## slab model of the monoclinic HfO2 (-111) surface (P21/c, free-standing, 6 cation layers), bare, doped with 1 Ca for Hf and 1 O vacancy per 44 Å² cell, dopants in the second cation layer
r²SCAN+rVV10 results
remark: this method missed its lab check; includes a move of the O vacancy to the surface
Ca segregation energy relative to the film centre, negative when favourable: -1.049 eV per Ca

## a free-standing (100) film of 6 cation layers cut from polar orthorhombic (Pca21) ZrO2, polar axis c, 1×2 cell, bare, doped with 1 Ca for Zr and 1 O vacancy per 51 Å² cell, dopants in the second cation layer
one-shot HSE06 on r²SCAN+rVV10 orbitals and geometries results
remark: the same calculation in r2SCAN+rVV10 missed its lab check; the doped film is only metastable with the dopants in the middle; includes a rearrangement of a face with the dopants in the middle
Ca segregation energy relative to the film centre, negative when favourable: -0.511 eV per Ca